Calculated properties

Q: What does HSE06 give for CaSn4Se5 in R-3m, rhombohedral (under +3.6% shear between [0001] and [11-20])?
A: The computed band-gap energy is 0.22 eV.

Q: What does PET-MAD-S 1.6 (machine-learned potential) give for ordered W0.75Mo0.25O3 in I4mm, tetragonal ((110) in-plane biaxial strain of +1%)?
A: The mean atomic volume is 14.2 Å3/atom.

Task: estimate the HSE06 result for wolframite-type FeWO4.
Answer: magnetic moment 0.67 μ_B/atom

Q: What does HSE06 give for Mg2CdZnTe4 in I-42m (+2% biaxial strain in the (001) plane)?
A: The cell parameter a is 6.540 angstrom, the lattice constant c is 24.91 angstrom, the density ρ is 4.594 g/cm3, the average nearest-neighbour interatomic distance is 2.740 angstrom, the minimum first-shell distance around Te is 2.690 angstrom and the longest Te bond length in the first coordination shell is 2.844 angstrom.

Q: What does r²SCAN give for Hf3BN2 in Immm, orthorhombic?
A: The mean atomic volume is 12.3 Å3/atom.

Task: estimate the optB88-vdW result for an ultrathin sheet of SnO2.
Answer: conduction-band effective mass 0.33 mₑ

Task: estimate the HSE06 result for VMnPt4Al2 in P4mm (+0.75% shear strain between [100] and [001]).
Answer: computed band-gap energy 0.00 eV

Q: What does r²SCAN give for LaRu2FeO6 in R3, rhombohedral ((0001) in-plane biaxial strain of -2.4%)?
A: The cell parameter a is 5.283 angstrom, the lattice constant c is 14.32 angstrom, the density ρ is 7.094 g/cm3, the average nearest-neighbour interatomic distance is 2.034 angstrom, the minimum first-shell distance around Fe is 2.018 angstrom and the longest Fe bond length in the first coordination shell is 2.131 angstrom.

Task: estimate the PET-OMAD-S (machine-learned potential) result for Pb4CdTe5 in I4/mmm, tetragonal ((001) plane strained biaxially by +2%, remaining dimensions unchanged).
Answer: strain energy 8.418 meV/atom and average in-plane stress (tensile positive) 1.980 GPa

Q: What does rVV10 give for Al5NAs2Bi2 in R3m, rhombohedral (at the lattice parameters of Al5NAs2Sb2)?
A: The computed band-gap energy is 0.00 eV.

Task: estimate the HSE06 result for Hg2Mg3SSe4 in R3m, rhombohedral.
Answer: mean atomic volume 26.8 Å3/atom

Q: What does EAM (force field) give for Pt5PdCo6 in Immm, orthorhombic ((001) in-plane biaxial strain of +0.8%)?
A: The mean atomic volume is 13.0 Å3/atom.

Q: What does HSE06 give for Mg2TiSiN4 in Pmn21?
A: The formation energy per atom is -1.31 eV atom⁻¹.

Task: estimate the evGW@r2SCAN result for CuCd2GaTe4 in Pmn21.
Answer: computed minimum direct band gap 1.322 eV and optical transition energy (median) 4.795 eV

Q: What does r2SCAN+D3(BJ) give for SbS2 in C2/m?
A: The harmonic mean of the directional hole effective masses is 0.339 mₑ.

Q: What does rSCAN give for RhSb3Se3S5 in Cm, monoclinic?
A: The computed band-gap energy is 0.00 eV.

Task: estimate the r²SCAN result for Cu2GeS3 in Imm2 (+1.5% biaxial strain in the (100) plane).
Answer: cell parameter a 3.697 angstrom, lattice constant b 11.27 angstrom, lattice constant c 5.356 angstrom, density ρ 4.404 g/cm3, average nearest-neighbour interatomic distance 2.260 angstrom and minimum first-shell distance around Ge 2.221 angstrom
In the lab, unstrained Cu2GeS3 (α, tetragonal) shows a density of 4.46 g/cm³ (experimental).

Q: What does SG4 give for CdHg3Zn3Te7 in R3m?
A: The formation energy per atom is -0.23 eV atom⁻¹.

Q: What does revTPSS give for Ta2Ni5Pd5 in Pmmm, orthorhombic (-3% uniaxial strain parallel to [010])?
A: The mean density of states in a window of roughly ±0.4 eV centred on EF is 0.789 states/eV per atom.

Q: What does PBEsol give for ZrFe2Ge in Fm-3m, cubic?
A: The longitudinal wave speed cL in a polycrystal is 6.326 km/s, the polycrystalline shear wave velocity is 3.471 km/s and the Debye temperature derived from elastic moduli is 489.0 K.

Q: What does r²SCAN give for CaTiP2O8 in C2/m (+3.6% biaxial strain in the (100) plane)?
A: The mean atomic volume is 12.8 Å3/atom.

Task: estimate the HSE06 result for HfTi3CN2 in P1, triclinic.
Answer: mean atomic volume 11.5 Å3/atom

Q: What does PET-MAD-S 1.6 (machine-learned potential) give for NbZn2Ge in P4/mmm?
A: The G_Hill is 56.49 GPa, the Young's modulus (Voigt–Reuss–Hill average) is 146.8 GPa, the single-crystal elastic constant C11 is 191.3 GPa, the single-crystal elastic constant C12 is 110.5 GPa, the single-crystal elastic constant C13 is 91.11 GPa and the single-crystal elastic constant C33 is 147.4 GPa.

Task: estimate the r²SCAN result for 87R-SiC in R3m, rhombohedral ((0001) in-plane biaxial strain of +1.6%).
Answer: computed minimum direct band gap 3.492 eV
In the lab, unstrained SiC (3C, F-43m) shows a smallest direct gap of 5.8 eV (X5v-X1c critical point transition, assigned with band calculation, reflectivity).